When a Si vacancy near the SiO₂/4H-SiC(1-100) interface (1.0 Å into the 4H-SiC from interface 1, at a site bonded to 3 C + 1 O, Fermi level at the VBM of 4H-SiC, against Si) is calculated with HISS (remark: one site in one model; the defect moves or rebonds away from this site; includes a wider rearrangement of the stack; not converged with the cell's size; not checked against measurements), the formation energy (charge +3) is 2.81 eV.

We ran HISS on a Ge vacancy near the interface in a HfO₂/SiO₂/Si₀.₇₅Ge₀.₂₅(001) stack, Si₀.₇₅Ge₀.₂₅ strained to Si (1.7 Å into the Si0.75Ge0.25 from interface 4, the lower (001) face of Si0.75Ge0.25 against SiO2, at a site bonded to 4 Si, Fermi level at the VBM of Si0.75Ge0.25, against Ge) (remark: one site in one model; the defect moves or rebonds away from this site; its rebonding leaves an atom further out short of a bond; not converged with the cell's size; not checked against measurements) and found that its formation energy (charge +2) is 2.53 eV.

We ran rev-vdW-DF2 on CCHN on Co/Si-terminated CoSi₂(110) (remark: this method missed its lab check) and found that its formation energy (against CH4(g), NH3(g) and H2(g)) is 2.95 eV.

We ran r2SCAN+rVV10//rev-vdW-DF2 on CH3C(CH)CHC(CH2)CH3 adsorbed on Ru(10-15) precovered with 13.3 O per nm² (1.35 nm² cell) (remark: the same calculation in rev-vdW-DF2 missed its lab check on clean surfaces; the layer rearranges into a higher form than its reference, and a lower one may exist; the search may have missed a lower arrangement of the layer) and found that its formation energy (against CH4(g) and H2(g)) is 7.25 eV and its change in adsorption energy from the clean surface (positive if weaker) is 2.65 eV.

When interstitial molecular O₂ in amorphous indium gallium oxide (In:Ga = 1:5) (void-adjacent sites (mean), Fermi energy at the CB minimum, w.r.t. O₂ gas) is calculated with HISS (remark: a learned potential made the glass; not checked against measurements, and a related check on crystals missed; without dispersion), the formation energy (charge 0) is 1.00 eV, the formation energy (charge -1) is -0.53 eV and the formation energy (charge -2) is -1.61 eV.

We ran RPBE//rev-vdW-DF2 on cyclo-CH(O)CH₂CH₂CHCHCH₂CH₂CH adsorbed on Ir(100) (remark: the same calculation in rev-vdW-DF2 missed its lab check; some starts fell apart, so it may be short-lived) and found that its formation energy (against H2O(g), CH4(g) and H2(g)) is 9.87 eV.

When atomic hydrogen adsorbed on molybdenum (321) with N(CH₃)₂ preadsorbed at 3.6 per nm² (1.11 nm² of surface per periodic cell) is calculated with optB88-vdW//rev-vdW-DF2 (remark: the same calculation in rev-vdW-DF2 missed its lab check on clean surfaces), the formation energy (against H2(g)) is -0.81 eV and the change in adsorption energy from the clean surface (positive if weaker) is -0.05 eV.

When an atom of hydrogen bound to the silicon-terminated (110) face of Mo₃Si already covered with 5.9 oxygen atoms per square nanometer (1.35 nm² of surface per periodic cell) is calculated with rev-vdW-DF2 (remark: this method missed its lab check on clean surfaces), the formation energy (against H2(g)) is -0.05 eV and the change in adsorption energy from the clean surface (positive if weaker) is 0.04 eV.

We ran optB88-vdW//rev-vdW-DF2 on CCHC(CC)CC on Al/Ru-terminated RuAl(110) (remark: the same calculation in rev-vdW-DF2 missed its lab check) and found that its formation energy (against CH4(g) and H2(g)) is 10.16 eV.

We ran rev-vdW-DF2 on SiH₃SiH₂ on CH₂CHCH₂-covered, Si-terminated NiSi₂(111) (CH₂CHCH₂ coverage 5.2 nm⁻²) (1.15 nm² of surface per periodic cell) (remark: this method missed its lab check on clean surfaces; the surface itself rearranges; the layer rearranges into a higher form than its reference, and a lower one may exist; the layer has a lower arrangement that the search missed; the search may have missed a lower arrangement of the layer) and found that its formation energy (against SiH4(g) and H2(g)) is 0.11 eV and its change in adsorption energy from the clean surface (positive if weaker) is 0.83 eV.

We ran r2SCAN+rVV10//rev-vdW-DF2 on CHCCHCC adsorbed on Al/Co-terminated CoAl(110) precovered with 6.6 O per nm² (0.91 nm² cell) (remark: the same calculation in rev-vdW-DF2 missed its lab check on clean surfaces; the layer rearranges into a higher form than its reference, and a lower one may exist; the slab's lower magnetic state isn't used) and found that its formation energy (against CH4(g) and H2(g)) is 7.19 eV and its change in adsorption energy from the clean surface (positive if weaker) is 0.76 eV.

When atomic O adsorbed on Al-terminated NiAl(100) is calculated with RPBE//rev-vdW-DF2 (remark: the same calculation in rev-vdW-DF2 missed its lab check), the formation energy (against H2O(g) and H2(g)) is -1.48 eV.

We ran HSE06 on a near-interface Ga vacancy, Si₃N₄ on the polar faces of Al₀.₂₅Ga₀.₇₅N (3.9 Å into the Al0.25Ga0.75N from interface 2, the N face, (000-1), of Al0.25Ga0.75N against Si3N4, at a site bonded to 4 N, Fermi level at the VBM of Al0.25Ga0.75N, against α-Ga) (remark: one site in one model; a hybrid's energy for a metal is a doubtful reference; not checked against measurements) and found that its formation energy (charge +1) is 6.42 eV and its formation energy (charge 0) is 7.54 eV.

We ran rev-vdW-DF2 on OH on Rh(100) (remark: this method missed its lab check) and found that its formation energy (against H2O(g) and H2(g)) is -0.31 eV.

When H interstitial near the GeO₂–Ge(001) interface (depth 0.3 Å in amorphous GeO₂ measured from interface 1, 1 O bonds in the +1 charge state, 1 Ge bonds in the -1 charge state, EF at VBM(Ge), chemical potential from isolated H₂) is calculated with HSE06 (remark: one site in one model; includes a wider rearrangement of the stack; not checked against measurements), the formation energy (charge -1) is 1.23 eV.

We ran r2SCAN+rVV10//rev-vdW-DF2 on atomic Al adsorbed on Al/Rh-terminated RhAl(110) precovered with 5.9 Al(CH3) per nm² (1.01 nm² of surface per periodic cell) (remark: the same calculation in rev-vdW-DF2 missed its lab check on clean surfaces) and found that its formation energy (against Al(s)) is 0.51 eV and its change in adsorption energy from the clean surface (positive if weaker) is 1.07 eV.